Formula; System; Method; Remark; Local s spin magnetization inside the PAW sphere [electrons]; p-electron spin moment of the atom within its PAW sphere [electrons]; Spin-up minus spin-down d occupation in the atom's PAW sphere [electrons]
low-density non-crystalline InGaZnO₄ (mass density 5.53 g/cm³); "In atom (neighbours O at 2.05, 2.11 and 2.18 Å; nearest metal Zn at 3.30 Å; 2.51 Å from the defect) with the most spin in its sphere at an O vacancy holding one H (charge 0; as H on metal; the missing O was bonded to 3 In and 1 Ga; nearest metals Ga at 1.9 Å, In at 2.3 Å, In at 2.5 Å, In at 2.8 Å and In at 2.9 Å)"; HSE06 on r²SCAN geometries; "a learned potential made the glass; this form is never the stable one in HSE06"; 0.202; 0.108; -0.002